DFT results

Compound, Case, expt., Functional, Remark, Result
LaTe/SiGe(110) metal-semiconductor junction, -, -, r2SCAN with HSE06 band edges, this method failed its lab check, ΦBn 0.68 eV; ΦBp 0.35 eV
TiCr₂/ZnSe(001) metal-semiconductor junction, -, -, r2SCAN with HSE06 band edges, this method failed its lab check, ΦBn 0.99 eV; ΦBp 1.30 eV
Sc₃CoC₄/AlN(0001̄) metal-semiconductor junction, -, -, r2SCAN with HSE06 band edges, this method failed its lab check, ΦBn 1.70 eV; ΦBp 3.91 eV
a-Ta₀.₈Nd₀.₂O₂.₃/4H-SiC stack, -, -, r2SCAN with hybrid band edges, a learned potential made the glass; this method failed a lab check: barrier for electrons; 4f levels left out, conduction-edge offset (insulator relative to the semiconductor) 0.313 eV
Au(001) on GaN(11−20) (wurtzite structure), -, Au on GaN: Schottky barrier for electrons = 0.88 eV (n-type), r2SCAN+rVV10 with HSE06 band edges, -, ΦBn 1.51 eV
ZrPd₃/N-terminated diamond(001) metal-semiconductor junction, -, -, r2SCAN with HSE06 band edges, this method failed its lab check, ΦBn 3.27 eV; ΦBp 2.02 eV
HfC/BAs(001) metal-semiconductor junction, -, -, r2SCAN with HSE06 band edges, this method failed a lab check: a barrier's change between two contacts on one III–V crystal; this method failed a lab check: a barrier's change between two nitrides or other such compounds on Si or Ge, ΦBn 1.06 eV; ΦBp 0.70 eV
Co(0001) on a B₂O₃(011̄1) substrate, -, -, r2SCAN+rVV10 with HSE06 band edges, -, ΦBn 3.32 eV
a-Ho₀.₇Al₀.₃O₁.₅/GaN stack, -, -, r2SCAN with hybrid band edges, a learned potential made the glass; this method failed a lab check: barrier for electrons; 4f levels left out, conduction-edge offset (insulator relative to the semiconductor) 1.572 eV
Fd3̄m YPt₂(100)/Pnma MoO₃(100) Schottky contact, -, -, r2SCAN+rVV10 with HSE06 band edges, this method failed a lab check: a barrier's change between two metals on one substrate, ΦBn 0.16 eV; ΦBp 3.05 eV
Si(111)/Er₃Si₅(0001) heterointerface with In atoms occupying Si sites, at a coverage of 1.3 × 10¹⁴ atoms cm⁻², -, HSE06, an idealized interface; the same calculation in r2SCAN failed its lab check, electron barrier height 0.41 eV; p-type Schottky barrier height 0.74 eV
I4/mmm Pt2Si(101) on Pnma YF3(101), -, -, r2SCAN+rVV10 with HSE06 band edges, this method failed a lab check: a barrier's change between two metals on one substrate, ΦBn 3.95 eV; ΦBp 6.36 eV
MoNi4 on AlGaN2(10-10), -, -, r2SCAN with HSE06 band edges, this method failed its lab check, ΦBn 2.03 eV; ΦBp 2.15 eV
Pmmn Cu3Sn(100) on I-42d SiO2(100), -, -, r2SCAN+rVV10 with HSE06 band edges, this method failed a lab check: a barrier's change between two metals on one substrate, ΦBn 3.07 eV; ΦBp 4.76 eV
monolayer WSSe (Se side down) contacted by TiC(100), -, -, r2SCAN+rVV10 with HSE06 band edges, "this method failed a lab check: a barrier's change between two contacts, against spectra", ΦBn 1.195 eV; ΦBp 0.735 eV
TaPt₃/SiGe(110) metal-semiconductor junction, -, -, r2SCAN with HSE06 band edges, this method failed its lab check, ΦBn 0.67 eV; ΦBp 0.37 eV
Fm3̄m Al(100)/Pnma Sr₂Sn(001) Schottky contact, -, -, r2SCAN+rVV10 with HSE06 band edges, this method failed a lab check: a barrier's change between two metals on one substrate, ΦBn 0.36 eV; ΦBp 0.16 eV
VP/SiGe(110) metal-semiconductor junction, -, -, r2SCAN with HSE06 band edges, this method failed its lab check, ΦBn 0.67 eV; ΦBp 0.37 eV
F_i at the TiSi(101)/Si(001) interface, at a coverage of 1.69 × 10¹⁴ atoms cm⁻², -, r²SCAN, another sort of site lies lower; an idealized interface; this method failed its lab check, electron barrier height 0.46 eV; p-type Schottky barrier height 0.32 eV
a-Ga₀.₆Ti₀.₄O₁.₇/GaN stack, -, -, r2SCAN with hybrid band edges, a learned potential made the glass; this method failed a lab check: barrier for electrons, conduction-edge offset (insulator relative to the semiconductor) 1.248 eV
TiIr3 on Si(110), -, -, r2SCAN with HSE06 band edges, this method failed its lab check, ΦBn 0.65 eV; ΦBp 0.47 eV
Fm3̄m PtIn₂(110)/F4̄3m CdSe(110) Schottky contact, -, -, r2SCAN+rVV10 with HSE06 band edges, this method failed a lab check: a barrier's change between two metals on one substrate, ΦBn 0.01 eV; ΦBp 1.38 eV
Fd3̄m LiZn(111)/Pbcn AlTaO₄(010) Schottky contact, -, -, r2SCAN+rVV10 with HSE06 band edges, this method failed a lab check: a barrier's change between two metals on one substrate, ΦBn 0.62 eV; ΦBp 4.36 eV
P6/mmm ThNi2(0001) on P4/nmm LaOF(101), -, -, r2SCAN+rVV10 with HSE06 band edges, this method failed a lab check: a barrier's change between two metals on one substrate, ΦBn 3.23 eV; ΦBp 3.17 eV
P6₃/mmc Zr₃Al₃C₅(0001)/Pm3̄m KMgF₃(100) Schottky contact, -, -, r2SCAN+rVV10 with HSE06 band edges, this method failed a lab check: a barrier's change between two metals on one substrate, ΦBn 1.80 eV; ΦBp 8.00 eV
Fd-3m ScNi2(111) on F-43m CdSe(110), -, -, r2SCAN+rVV10 with HSE06 band edges, this method failed a lab check: a barrier's change between two metals on one substrate, ΦBn -0.40 eV; ΦBp 1.79 eV
PdSn/ZnTe(001) metal-semiconductor junction, -, -, r2SCAN with HSE06 band edges, this method failed its lab check, ΦBn 1.16 eV; ΦBp 0.80 eV
Cu(111) on SnO2(101) (rutile structure), -, "Cu on SnO2: Schottky barrier for electrons = 0.47 eV (298 K, photoresponse)", r2SCAN+rVV10 with HSE06 band edges, -, ΦBn -0.01 eV
a-InTaO₄/Si stack, -, -, r2SCAN with hybrid band edges, a learned potential made the glass; this method failed its lab check, conduction-edge offset (insulator relative to the semiconductor) 0.303 eV; valence-edge offset (hole barrier) 3.295 eV
P6₃/mmc Ru(0001)/P6₃/mmc MoSe₂(0001) Schottky contact, -, -, r2SCAN+rVV10 with HSE06 band edges, this method failed a lab check: a barrier's change between two metals on one substrate, ΦBn 0.63 eV; ΦBp 0.77 eV
monolayer MoSSe (S side down) contacted by Cu(100), -, -, r2SCAN+rVV10 with HSE06 band edges, "this method failed a lab check: a barrier's change between two contacts, against spectra", ΦBn 0.446 eV; ΦBp 1.501 eV
a-Hf₂Tb₂O₇/monolayer MoS₂ stack, -, -, r2SCAN with hybrid band edges, a learned potential made the glass; this method failed its lab check; 4f levels left out, conduction-edge offset (insulator relative to the semiconductor) 3.179 eV; valence-edge offset (hole barrier) 0.745 eV